DFT results

When Li2Tl2SiTe4 [Ibam] is calculated with r2SCAN+rVV10, the volumetric mass density is 5.84 g cm⁻³, the energy above the convex hull of competing phases is 18 meV per atom and the energy of cohesion is 3.08 eV per atom.
We ran DFT-r2SCAN on rhombohedral Ga$_{7}$Cs [No. 166] and found that its spin polarization of the current (negative for minority spin) is 0.0 %, its minimum plasma frequency over all directions is 0.96 eV, its largest principal plasma frequency is 3.04 eV, its product of bulk resistivity and electron mean free path is 49.6 10⁻¹⁶ Ω m², its ρλ figure of merit along the optimum axis is 35.8 10⁻¹⁶ Ω m² and its ρ × λ (worst-case axis) is 212.9 10⁻¹⁶ Ω m².
We ran r2SCAN+rVV10 on matlockite-type barium hydride bromide and found that its pressure derivative of the average refractive index (dn/dP) is 17.10 10⁻³ per GPa, its maximum stress-optic constant C is 6.92 per TPa, its maximum acousto-optic figure of merit M$_{2}$ for longitudinal waves is 13.41 10⁻¹⁵ s³/kg and its maximum Brillouin figure of merit n⁷p²/(ρv) is 210 10⁻⁹ m² s/kg.
We ran DFT-r2SCAN on tetragonal OsWTa$_{2}$ [No. 123] and found that its computed band gap is 0.00 eV.
We ran r2SCAN+rVV10, for the best-conducting or the mean polarisation on trigonal GaPtSr$_{2}$Ge$_{2}$ [No. 156] (wavelength: 633, thickness: 10) (remark: above a zero of ε1 at 1.34 eV that is too damped to count) and found that its lowest plasmon energy for the electric field along the most conductive direction or averaged over directions is 12.34 eV.
When CdIBr [Pmmn] is calculated with r2SCAN+D4, the volume is 37.2 Å3/atom.
We ran r2SCAN+rVV10 on Y3H2Te3 [R-3m] and found that its net magnetic moment μ is 0.00 Bohr magnetons per atom.
When tetragonal GaAg$_{2}$BaAs [No. 107] is calculated with r2SCAN+rVV10, the volume is 22.7 Å3/atom.
When hexagonal Al$_{2}$Ir$_{3}$Tm [No. 194] is calculated with a learned potential, on a structure that the potential relaxed and DFT didn't, the equilibrium volume V$_{0}$ from ML force field relaxation only (no DFT relaxation) is 15.89 Å3/atom, the MLIP formation energy (MLIP-relaxed structure, no DFT relaxation) is -0.827 eV per atom and the ΔE$_{MLIP}$ vs. competing phases (MLIP-relaxed, not DFT-relaxed) is 154 meV per atom.
When CaIn2 [P63/mmc] is calculated with DFT-r2SCAN, the spin polarization of the current (negative for minority spin) is 0.0 %.
We ran r2SCAN+rVV10 on orthorhombic ordered Na$_{2.5}$Li$_{0.5}$Bi [No. 25] and found that its volume is 26.7 Å3/atom.
We ran DFT-r2SCAN on monoclinic NiSbAs [No. 9] and found that its net magnetic moment μ is 0.00 Bohr magnetons per atom.
We ran DFT-r2SCAN on hexagonal VScC$_{2}$ [No. 187] and found that its computed band gap is 0.00 eV.
When orthorhombic AuLiS [No. 63] is calculated with r2SCAN+rVV10, the enthalpy of formation is -0.72 eV per atom.
When SrB6O10 [P31] is calculated with r2SCAN, of the electrons alone, at long wavelengths, the linear birefringence is 0.073 and the refractive index is 1.532.
We ran DFT-HSE06 on orthorhombic BiBaN [No. 59] and found that its computed band gap is 0.00 eV.
We ran DFT-PBE on ScCu4Zn [F-43m] and found that its net magnetic moment μ is 0.00 Bohr magnetons per atom.
We ran r2SCAN+rVV10 on orthorhombic HgTl$_{2}$Br$_{4}$ [No. 55] (remark: without LO-TO splitting) and found that its highest Γ-point phonon frequency is 177 1/cm.
We ran DD-r2SCANH with spin-orbit coupling on monoclinic CsSiPTe [No. 5] and found that its smallest vertical gap relative to the band gap E$_{g}$, both from DD-r2SCANH is 0.00 eV.
When trigonal Pb$_{2}$SrSe$_{3}$ [No. 164] is calculated with DFT-HSE06, the computed band gap is 1.51 eV.
We ran r2SCAN+rVV10 on tetragonal Rb$_{2}$SeI$_{2}$Cl$_{4}$ [No. 87] and found that its m$_{h}$* along the heaviest direction is 1.94 m_0, its splitting between the top two valence bands at the VBM is 0.80 eV, its smallest splitting between the lowest and next conduction bands near the conduction band minimum is 1.24 eV, its closest approach in energy of the top valence band to the next lower band around the VBM is 0.00 eV, its splitting between the spin-up and spin-down conduction band minima is 0.00 eV and its splitting between the spin-up and spin-down valence band maxima is 0.00 eV.
We ran HSE06+D3 on monoclinic silver tetrachloroaurate [No. 15] and found that its net magnetic moment μ is 0.00 Bohr magnetons per atom.
When rhombohedral Nb$_{2}$LiSe$_{4}$ [No. 166] is calculated with PBEsol with the coupling to phonons, the Sommerfeld constant γ is 14.44 mJ/(mol K²).
We ran r2SCAN+rVV10 on AcBr3 [P63/m] (temperature: 300) and found that its r2SCAN BTE 4ph share of heat-carrying phonon scattering at T = 300 K is 6 % and its phonon mean free path at 50% cumulative lattice thermal conductivity at 300 K (BTE, r2SCAN) is 17.6 nm.